At the DFT-HSE06 level, the P-P pair (P$_\text{Si}$–P$_\text{C}$) in 4H-SiC in P6$_{3}$mc (on the hexagonal site of C and the quasi-cubic site of Si, net spin 1 μB at charge +1 and 0 μB at charge 0) (remark: one charge is never the lowest (negative U); such values missed their lab check) shows a full width at half maximum of the emission band at 0 K for hole capture at charge 0 of 0.51 eV.